First-principles data

With PBE, we obtain for the (100) As2MoRbRu surface (I-4m2) (7.8 Å thin film) a surface energy of 1.07 J/m2.
Calculations on NbS3SeSn (Cm) with rVV10 (remark: doubtful: the gap is so narrow that the bands may be crossed or inverted) yield a calculated minimum direct band gap of 0.275 eV.